Computed values

- MnBaC (P4/nmm): r²SCAN+rVV10 width of hyperbolic range 0.00 eV, mean interband ε2 from 800 to 2500 nm 23
- Mg4SnSb (P4/mmm): r2SCAN width of hyperbolic range 0.00 eV, mean interband ε2 from 800 to 2500 nm 4.4
- SnMo4GeC2 (P-6m2): r2SCAN width of hyperbolic range 0.00 eV, mean interband ε2 from 800 to 2500 nm 44
- InMgSr (Pnma): r2SCAN width of hyperbolic range 0.00 eV, mean interband ε2 from 800 to 2500 nm 27
- RuMgLa2Ba (P4/mmm): r2SCAN width of hyperbolic range 0.00 eV, mean interband ε2 from 800 to 2500 nm 32
- Ga2PdRh (C2/m): r2SCAN width of hyperbolic range 0.00 eV, mean interband ε2 from 800 to 2500 nm 27
- AuYBa (P4/nmm): r2SCAN width of hyperbolic range 0.00 eV, mean interband ε2 from 800 to 2500 nm 19
- Ca7Mg3 (C2/m): r2SCAN width of hyperbolic range 0.00 eV, mean interband ε2 from 800 to 2500 nm 28
- MgPt4 (Imma): r2SCAN width of hyperbolic range 0.00 eV, mean interband ε2 from 800 to 2500 nm 58
- Bi2In6Ir (Amm2): r²SCAN+rVV10 width of hyperbolic range 0.00 eV, mean interband ε2 from 800 to 2500 nm 55
- AlCuPtPd (Pmmm): r2SCAN width of hyperbolic range 0.00 eV, mean interband ε2 from 800 to 2500 nm 40
- In2Rh2Ba (C2/m): r2SCAN width of hyperbolic range 0.00 eV, mean interband ε2 from 800 to 2500 nm 41
- NiMgTb (Cmcm): r2SCAN width of hyperbolic range 0.00 eV, mean interband ε2 from 800 to 2500 nm 35
- HfZr2Rh (Cmcm): r2SCAN width of hyperbolic range 0.00 eV, mean interband ε2 from 800 to 2500 nm 50
- Nb5S2 (I4/mmm): r²SCAN+rVV10 width of hyperbolic range 0.00 eV, mean interband ε2 from 800 to 2500 nm 48
- Al8Rh4Y (I4/mmm): r2SCAN width of hyperbolic range 0.00 eV, mean interband ε2 from 800 to 2500 nm 49